Crystal, Method, Remark, "Forward barrier E_a,fwd, referenced to the adsorbed reactant [eV]"
decomposition of surface-bound CH2CHO to surface-bound CH2CO and hydrogen adatom on Ru(0001), rev-vdW-DF2, this method missed its lab check, 0.22